First-principles data

orthorhombic Rh₂SrB₂ (space group Fddd, #70), (001) surface, top layer Rh, then SrB₂ by DFT (r2SCAN) -> surface energy σ 1.84 J m⁻²
monoclinic VCr₂S₄ (space group C2/m, #12), (201̄) surface, top layer S, then Cr by DFT (r2SCAN) -> calculated surface gap 0.69 eV